DFT results

According to RPBE-D3//r2SCAN+rVV10, MeOH adsorbed on amorphous SiO2 with 2.1 OSiMe3 and 2.1 OH per nm² (undissociated, 0.69 molecules/nm²) (remark: not checked against measurements; distant slab atoms move, so it may depend on the cell's size; one small patch, and a learned potential made the glass; the surface is metastable, as it has a lower form) has an energy of adsorption, negative when adsorption is favorable of -0.63 eV.